HSE06 hybrid DFT gives Ti2BiKO6 in No. 99 a theoretical minimum direct band gap of 4.10 eV. Experiment gives K0.5Bi0.5TiO3 (alloy, P4mm) an optical gap of 3.01 eV (ceramic, direct-gap Tauc plot, UV-visible Tauc plot).